DFT results

When Ti replacing Ga in GaN (charge 0, spin 1/2, about Cs symmetry, nucleus: Ti with 4 N at 1.99 to 2.04 Å, part of the defect and with the most spin) is calculated with DD-PBE0 on HSE06 geometries (remark: transition-metal guests' couplings missed their lab check; much of the isotropic part may be the PAW potential's error; the orbital term is left out, and may be large), the ⁴⁷Ti isotropic hyperfine coupling constant is 33.9 MHz.

We ran DD-PBE0 on HSE06 geometries on a missing Ti atom in anatase (TiO2) (charge 0, spin 1, about C1 symmetry, nucleus: Ti with 6 O at 1.77 to 2.47 Å, 3.36 Å from the atom with the most spin) (remark: the state is in doubt) and found that its ⁴⁷Ti isotropic hyperfine coupling constant is 0.01 MHz, its titanium-47 axial hyperfine parameter b, defined by A∥ = a + 2b is -0.45 MHz, its nuclear quadrupole coupling constant CQ of ⁴⁷Ti is 52.2 MHz and its spin density integrated over the atom's Voronoi cell is 0.004 electrons.

When Al replacing Ti in tetragonal SrTiO3 (I4/mcm) (charge +1, spin 1, about C1 symmetry, nucleus: Ti with 6 O at 1.84 to 2.14 Å, 2.14 Å from the atom with the most spin, mean of 2 alike) is calculated with r²SCAN on HSE06 geometries (remark: some of the distortion may be the host's own; in a test radical the isotropic part was over 25% off the all-electron value), the ⁴⁷Ti isotropic hyperfine coupling constant is 1.56 MHz and the titanium-47 axial hyperfine parameter b, defined by A∥ = a + 2b is -0.08 MHz.

When interstitial Ti in monoclinic HfO2 (P21/c) (charge -1, spin 1/2, about C1 symmetry, nucleus: Ti with 6 O at 2.05 to 2.64 Å and 3 Hf at 2.51 to 2.79 Å, part of the defect and with the most spin) is calculated with PBEsol on HSE06 geometries (remark: transition-metal guests' couplings missed their lab check; much of the isotropic part may be the PAW potential's error; the orbital term is left out, and may be large), the ⁴⁷Ti isotropic hyperfine coupling constant is -8.57 MHz.

We ran DD-PBE0 on HSE06 geometries on Ti replacing Hf in ordered Hf0.5Zr0.5O2 (Pc) (polar orthorhombic phase, Hf and Zr in alternate (001) planes, charge +1, spin 1/2, about C1 symmetry, nucleus: Ti with 7 O at 1.89 to 2.30 Å, part of the defect, 2.14 Å from the atom with the most spin) (remark: transition-metal guests' couplings missed their lab check; a lower, rearranged state exists; much of the isotropic part may be the PAW potential's error; the orbital term is left out, and may be large) and found that its ⁴⁷Ti isotropic hyperfine coupling constant is 3.27 MHz.

When interstitial Ti in Si (charge +1, spin 3/2, about Td symmetry, nucleus: Ti with 10 Si at 2.47 to 2.77 Å, part of the defect and with the most spin) is calculated with PBEsol on HSE06 geometries (remark: transition-metal guests' couplings missed their lab check; much of the isotropic part may be the PAW potential's error; the orbital term is left out, and may be large), the ⁴⁷Ti isotropic hyperfine coupling constant is 7.92 MHz.

When the complex formed by Ti replacing Ga and a missing Ga atom in β-Ga2O3 (C2/m) (charge 0, spin 1, on the Ga site with 4 O at a mean 1.84 Å and the Ga site with 4 O at a mean 1.84 Å, about C2h symmetry, nucleus: Ti with 6 O at 1.96 to 1.97 Å, part of the defect, 3.71 Å from the atom with the most spin) is calculated with r²SCAN on HSE06 geometries (remark: transition-metal guests' couplings missed their lab check; in a test radical the isotropic part was over 25% off the all-electron value), the ⁴⁷Ti isotropic hyperfine coupling constant is 0.10 MHz and the titanium-47 axial hyperfine parameter b, defined by A∥ = a + 2b is -0.09 MHz.

When interstitial Ti in β-Si3N4 (P6_3/m) (charge +2, spin 1, about S6 symmetry, nucleus: Ti with 6 N at 2.39 Å, part of the defect and with the most spin) is calculated with r²SCAN on HSE06 geometries (remark: transition-metal guests' couplings missed their lab check; much of the isotropic part may be the PAW potential's error; the orbital term is left out, and may be large; in a test radical the isotropic part was over 25% off the all-electron value), the ⁴⁷Ti isotropic hyperfine coupling constant is 16.3 MHz.

When the complex formed by Ti replacing Si and a missing C atom in 4H-SiC (4H polytype, charge -1, spin 1/2, on the hexagonal site of C and the quasi-cubic site of Si, about Cs symmetry, nucleus: Ti with 3 C at 2.07 to 2.19 Å and 1 Si at 2.63 Å, part of the defect and with the most spin) is calculated with PBEsol on HSE06 geometries (remark: transition-metal guests' couplings missed their lab check; much of the isotropic part may be the PAW potential's error; the orbital term is left out, and may be large), the ⁴⁷Ti isotropic hyperfine coupling constant is 0.30 MHz.

When Ti on Zr's site in monoclinic ZrO2 (P21/c) (charge +1, spin 1/2, about C1 symmetry, nucleus: Ti with 7 O at 1.86 to 2.29 Å, part of the defect, 2.07 Å from the atom with the most spin) is calculated with HSE06 (remark: transition-metal guests' couplings missed their lab check; a lower, rearranged state exists; much of the isotropic part may be the PAW potential's error; the orbital term is left out, and may be large), the ⁴⁷Ti isotropic hyperfine coupling constant is 3.26 MHz.

We ran r²SCAN on HSE06 geometries on the complex formed by Ti replacing In and a missing In atom in bixbyite In2O3 (Ia-3) (charge -1, spin 1/2, on the In site with 6 O at a mean 2.18 Å and the In site with 6 O at a mean 2.19 Å, about C1 symmetry, nucleus: Ti with 6 O at 1.82 to 2.22 Å, part of the defect, 5.28 Å from the atom with the most spin) (remark: transition-metal guests' couplings missed their lab check; this charge is never the stable one; in a test radical the isotropic part was over 25% off the all-electron value) and found that its ⁴⁷Ti isotropic hyperfine coupling constant is 0.06 MHz and its titanium-47 axial hyperfine parameter b, defined by A∥ = a + 2b is -0.03 MHz.

When Ti replacing Si in Si2N2O (Cmc2_1) (charge -1, spin 1/2, about C1 symmetry, nucleus: Ti with 1 O at 1.84 Å and 3 N at 1.95 to 1.97 Å, part of the defect and with the most spin) is calculated with r²SCAN on HSE06 geometries (remark: transition-metal guests' couplings missed their lab check; much of the isotropic part may be the PAW potential's error; the orbital term is left out, and may be large; in a test radical the isotropic part was over 25% off the all-electron value), the ⁴⁷Ti isotropic hyperfine coupling constant is 22.9 MHz.